Simulation summary

At the r²SCAN+U level, Cr₂O₃F in No. 4 shows a formation enthalpy of -2.37 eV per atom.

According to r²SCAN+rVV10, MgBrF in No. 8 has a formation enthalpy of -2.53 eV per atom.

At the DFT-r2SCAN level, NaIrGe₄ in No. 140 shows a formation enthalpy of -0.13 eV per atom.

According to r²SCAN+rVV10, K₂HgIBr₃ in No. 4 has a formation enthalpy of -1.30 eV per atom.

At the DFT-PBE level, Mn₂FeSn in No. 11 shows a formation enthalpy of 0.11 eV per atom.

According to HSEsol, Ba₃LaAs₃ in No. 161 has a formation enthalpy of -1.44 eV per atom.

According to DFT-r2SCAN, NiTeSe in No. 14 has a formation enthalpy of -0.27 eV per atom.

At the DFT-PBE level, OsGa₂ in No. 70 shows a formation enthalpy of -0.14 eV per atom.